First-principles data

Crystal	Case	Functional	Remark	Result
aqueous oxidation of the Si-H bond of SiH(CH3)2-H (a cluster model of hydrogen-rich SiC or SiCO) by HO2⁻	microsolvated by 3 additional waters, 1 mol/L etchant, concerted oxidation	PBE0-D3(BJ)/SMD//B3LYP-D4	this method missed its lab check	free energy of activation ΔG_act (25 °C, max. rise from reactants or any prior minimum) 78.1 kJ mol⁻¹; log10 of the pseudo-first-order Eyring rate constant per bond in s⁻¹ at 25 °C and 1 mol/L etchant -0.9
aqueous-phase reaction Ga(OH)F(H₂O)-NHGa(OH)₂(H₂O) + H₂O₂ breaking the Ga-N bond but not the O-O bond of H₂O₂ (cluster model of GaN)	3 additional explicit waters, etchant concentration 1 mol/L, via initial coordination of the entering group to the metal	ωB97M-V/C-PCM//B3LYP-D4	this method missed its lab check; the metal has fewer neighbors than in many solids, so may react far more easily than its film; the metal may hold too few waters; ωB97M-V's barriers on metals are below measured ones; forms with a further bridge, which can be much lower, were left out	free energy of activation ΔG_act (25 °C, max. rise from reactants or any prior minimum) 65.4 kJ mol⁻¹; log10 of the pseudo-first-order Eyring rate constant per bond in s⁻¹ at 25 °C and 1 mol/L etchant 1.3
aqueous cleavage of the Si-O bond of Si(OH)2-O in the ring Si(OH)2O(SiH2O)2 (a cluster model of strained SiO2) by two HF	1 M pre-complexed etchant, +3 explicit H2O, associative route	LC-ωPBE-D3(BJ)/SMD//B3LYP-D4	this method missed its lab check	free energy of activation ΔG_act (25 °C, max. rise from reactants or any prior minimum) 55.0 kJ mol⁻¹; log10 of the pseudo-first-order Eyring rate constant per bond in s⁻¹ at 25 °C and 1 mol/L preassociated etchant 3.2
Hf-O bond breaking by H2O in the water-solvated Hf(OH)₃-OHf(OH)₃ cluster model of HfO₂	hydrolyzed in pure water, 4 more waters included explicitly	r2SCAN-D4/SMD//B3LYP-D4	this method missed its lab check; the metal has fewer neighbors than in many solids, so may react far more easily than its film; the metal may hold too few waters; ωB97M-V's barriers on metals are below measured ones; forms with a further bridge, which can be much lower, were left out	free energy of activation ΔG_act (25 °C, max. rise from reactants or any prior minimum) 54.1 kJ mol⁻¹; log10 k (Eyring, per bond, k in s⁻¹, 25 °C, pure water) 3.3
the aqueous cleavage of the Si-C bond of SiF3-CH2F (a cluster model of a low-k film, as made or after a plasma) by HF	3 further explicit waters, etchant at 1 mol/L, associative path	r2SCAN-D4/SMD//B3LYP-D4	this method missed its lab check	effective activation Gibbs energy at 25 °C (maximum rise above the lowest preceding minimum, reactants and off-path minima included) 117.4 kJ mol⁻¹; log10 of the pseudo-first-order Eyring rate constant per bond in s⁻¹ at 25 °C and 1 mol/L etchant -7.8
Ge–Ge scission by F⁻ in aqueous media (germanium modeled as the GeH₂(GeH₃)–GeH₃ cluster)	no extra explicit H2O, [etchant] = 1 M, direct route, no adduct	LC-ωPBE-D3(BJ)/SMD//B3LYP-D4	this method missed its lab check; rough, as its top isn't a saddle; with so few waters the barrier may be far off; ωB97M-V's barriers for Ge and SiGe are far above those from measured etch rates	free energy of activation ΔG_act (25 °C, max. rise from reactants or any prior minimum) 84.8 kJ mol⁻¹; log10 of the pseudo-first-order Eyring rate constant per bond in s⁻¹ at 25 °C and 1 mol/L etchant -2.1
aqueous hydrolysis of the silicon model compound Si(SiH₃)(OH)₂-SiH₃ at the Si-Si bond	extra explicit H2O: 4, medium: pure water, path: associative, not the lowest found	ωB97M-V/C-PCM//B3LYP-D4	this method missed its lab check	free energy of activation ΔG_act (25 °C, max. rise from reactants or any prior minimum) 98.2 kJ mol⁻¹
aqueous hydrolysis of the silicon model compound SiF₃-SiH(SiH₃)₂ at the Si-Si bond	extra explicit H2O: 3, medium: pure water, mechanism: associative	r2SCAN-D4/SMD//B3LYP-D4	this method missed its lab check	free energy of activation ΔG_act (25 °C, max. rise from reactants or any prior minimum) 69.0 kJ mol⁻¹; log10 k (Eyring, per bond, k in s⁻¹, 25 °C, pure water) 0.7
Si-O bond cleavage in Si(OH)₃-OH by HF₂⁻ in aqueous solution	4 added explicit waters, c(etchant) = 1 mol/L, associative path instead of the lowest path located	LC-ωPBE-D3(BJ)/SMD//B3LYP-D4	this method missed its lab check	free energy of activation ΔG_act (25 °C, max. rise from reactants or any prior minimum) 61.7 kJ mol⁻¹
Si nitride Si-N scission by HF (Si(NH₂)₂(OH)-NHSiH₃ cluster, aqueous phase)	1 M etchant, 2 more waters treated explicitly, associative channel	DLPNO-CCSD(T)/CBS//B3LYP-D4 plus ωB97M-V/SMD solvation	this method missed its lab check; probably overstates the barrier, as another protonated group would leave first; a deeper minimum may come first, from which it would be higher; ωB97M-V's Si-N barriers are far below those from measured etch rates	free energy of activation ΔG_act (25 °C, max. rise from reactants or any prior minimum) 53.3 kJ mol⁻¹; log10 of the pseudo-first-order Eyring rate constant per bond in s⁻¹ at 25 °C and 1 mol/L etchant 3.5
Si-Si bond oxidation of Si(OH)₃-Si(OH)₃ (silicon cluster model) by HO₂⁻ in aqueous solution	pathway other than the lowest located, oxidation via two or more elementary steps, 3 additional waters treated explicitly, 1 molar etchant	ωB97M-V/C-PCM//B3LYP-D4	this method missed its lab check	free energy of activation ΔG_act (25 °C, max. rise from reactants or any prior minimum) 28.2 kJ mol⁻¹
the aqueous cleavage of the Ge-O bond of Ge(OH)3-OGe(OH)3 (a cluster model of GeO2) by acid hydrolysis with H3O⁺	2 further explicit waters, etchant at 1 mol/L, associative path	ωB97M-V/SMD//B3LYP-D4	this method missed its lab check; probably too high, as the hydronium must stay beside the bond	free energy of activation ΔG_act (25 °C, max. rise from reactants or any prior minimum) 40.4 kJ mol⁻¹; log10 of the pseudo-first-order Eyring rate constant per bond in s⁻¹ at 25 °C and 1 mol/L etchant 5.7; Eyring log(k_2/M⁻¹ s⁻¹) per bond at 25 °C and infinite dilution 5.7
aqueous cleavage of the Ge-O bond in Ge(GeH₃)(OH)₂-OGeH₃ (cluster model of germanium's native oxide) by H₃PO₄	1 M etchant, 3 more waters treated explicitly, associative channel	PBE0-D3(BJ)/SMD//B3LYP-D4	this method missed its lab check	free energy of activation ΔG_act (25 °C, max. rise from reactants or any prior minimum) 45.8 kJ mol⁻¹; log10 of the pseudo-first-order Eyring rate constant per bond in s⁻¹ at 25 °C and 1 mol/L etchant 4.8
Si-Ge oxidation in SiH₂(OH)-GeH₃ (cluster model for SiGe) by peroxyethanoic acid with added HF, aqueous	3 further explicit waters, etchant at 1 mol/L, its parts already together, a second alternative to the lowest path found, multistep oxidation	PBE0-D3(BJ)/SMD//B3LYP-D4	this method missed its lab check; ωB97M-V's barriers for Ge and SiGe are far above those from measured etch rates	free energy of activation ΔG_act (25 °C, max. rise from reactants or any prior minimum) 77.2 kJ mol⁻¹
H₂O₂-mediated W–O bond scission in the WO₃ model cluster WO₂(OH)-OWO₂OH in water without cleavage of the etchant's O–O bond	3 additional explicit waters, etchant concentration 1 mol/L, via initial coordination of the entering group to the metal	LC-ωPBE-D3(BJ)/SMD//B3LYP-D4	this method missed its lab check; the metal has fewer neighbors than in many solids, so may react far more easily than its film; the metal may hold too few waters; ωB97M-V's barriers on metals are below measured ones; forms with a further bridge, which can be much lower, were left out	free energy of activation ΔG_act (25 °C, max. rise from reactants or any prior minimum) 55.3 kJ mol⁻¹; log10 of the pseudo-first-order Eyring rate constant per bond in s⁻¹ at 25 °C and 1 mol/L etchant 3.1
the aqueous oxidation of the Ge-Si bond of GeH2-Si on an edge of a ten-atom cage cut from silicon and capped with H, as on a (100) face, with Si elsewhere (a cluster model of SiGe) by peracetic acid	3 further explicit waters, etchant at 1 mol/L, an alternative to the lowest path found, one-step oxidation	LC-ωPBE-D3(BJ)/SMD//B3LYP-D4	this method missed its lab check; ωB97M-V's barriers for Ge and SiGe are far above those from measured etch rates	free energy of activation ΔG_act (25 °C, max. rise from reactants or any prior minimum) 138.8 kJ mol⁻¹